When the etch step (*Si)2(*SiF)SiF + F2(g) → (*Si)(*SiF)SiF2 + *SiF (F2 breaking the Si-Si back bond; doped with P; P in place of a subsurface Si, two bonds from the site) on Si(100)-(2×1), with one F on each dimer atom (1.18 nm² cell) is calculated with RPBE//r2SCAN+rVV10 (remark: not checked against measurements; a state is metallic, and so sensitive to the k-mesh; for very heavy doping, and the dopant's effect is uncertain by about 0.1 eV), the reaction energy from separated reactants to product is -6.10 eV.
When a surface Ta atom (bonded to 10 Ta, and to B of the adsorbate; level with the adsorbate-free surface's top heavy atom; Ta-Ta 2.80 to 3.33 Å, Ta-adsorbate B 2.72 Å) beside reacted BCl3 (split into BCl (on Ta) and 2 × Cl (on Ta)) on clean (110) surface of tantalum (at a coverage of 0.81/nm²) is calculated with r2SCAN on r2SCAN+rVV10 geometries (remark: other products may be lower), the Q_Bader of Ta (ground state) is 0.11 e and the net Bader charge of the core-ionized tantalum atom, core-hole charge included is -0.61 e.
We ran r²SCAN on the Σ83 (735)[11-2] symmetric tilt grain boundary in rock-salt ZrN and found that its minimum N-N distance is 2.60 Å, its nearest-neighbor N-Zr distance (shortest) is 2.12 Å and its minimum Zr-Zr distance is 2.88 Å.
When the etch step (*Ge)(*GeH)2Ge• + Cl2(g) → (*Ge)(*GeH)2GeCl + Cl(g) (the dangling bond taking Cl from Cl2) on Ge(110), with one H on each top Ge atom (1.36 nm² cell) is calculated with r2SCAN+rVV10 (remark: without the halogen atom's spin-orbit coupling), the ZPE(adsorbed reactant state) − ZPE(separated reactants) is 0.01 eV.
When the reactant complex of the gas-phase protolysis Cu(acac)2 + CH3CH(CH3)OH → Cu(CH3CH(CH3)O)(acac) + Hacac (doublet; Hacac: acetylacetone (enol), acac: acetylacetonate) is calculated with ωB97X-D3(BJ), the relative entropy at 298 K and 1 bar (vs. separated reactants) is -165.8 J/(mol K), the Hirshfeld fragment charge (first reactant) is -0.06 e and the net spin population on the first reactant fragment is 1.00.
We ran r2SCAN on HSE06 geometries on the N-Hf pair (NO–HfLa) in hexagonal La2O3 (P-3m1) (charge +1, spin 1/2, on the O site with 6 La at a mean 2.73 Å, about C1 symmetry, nucleus: La with 6 O at 2.35 to 2.75 Å and 1 N at 2.82 Å, 2.82 Å from the atom with the most spin) (remark: this charge is never the stable one; the isotropic part lacks core polarization) and found that its isotropic hyperfine constant a_iso of ¹³⁹La is 22.6 MHz and its anisotropic ¹³⁹La hyperfine coupling constant b (A∥ = a + 2b) is 14.7 MHz.
We ran rev-vdW-DF2 on Rh_Si in NbSi2(10-12) (Si termination, depth 1.9 Å) (remark: this method missed its lab check on pure metals) and found that its substitutional formation energy E_form (Rh supplied by solid rhodium, Si removed to solid silicon) is 0.88 eV and its energy of segregation from the corresponding site 4.1 Å deep to this site (negative if favorable) is -0.49 eV.
When (CH3)2NNH2(a) → N(CH3)2(a) + NH2(a) on oxygen-precovered molybdenum (110) at 10.7 O nm⁻² (periodic surface cell of 1.12 square nanometres) is calculated with harmonic transition-state theory on optB88-vdW//rev-vdW-DF2 (remark: the same calculation in rev-vdW-DF2 missed its lab check on clean surfaces' barriers; the layer has a lower arrangement that the search missed; any barrier to entering the layer is left out), the log10 of the reactive uptake coefficient at 300 °C, excluding site blocking by the layer is 0.0.